DFT results

Task: estimate the r2SCAN on HSE06 geometries result for the O interstitial (Oᵢ) in beta-Si₃N₄ (charge +1, spin 1/2, about C1 symmetry, nucleus: N with 3 Si at 1.75 Å, 2.72 Å from the atom with the most spin).
Answer: ¹⁴N quadrupole coupling constant e²qQ/h -1.71 MHz and spin-up minus spin-down electron count in the atom's Voronoi cell 0.075 electrons

Task: estimate the r2SCAN on HSE06 geometries result for a P–H defect pair (P_Si–Hᵢ) in Si₂N₂O in Cmc2₁, No. 36 (charge -1, spin 1/2, about C1 symmetry, nucleus: N with 2 Si at 1.64 to 1.65 Å, 2.76 Å from the atom with the most spin) (remark: this charge is never the stable one).
Answer: ¹⁴N quadrupole coupling constant e²qQ/h 1.02 MHz and spin-up minus spin-down electron count in the atom's Voronoi cell 0.067 electrons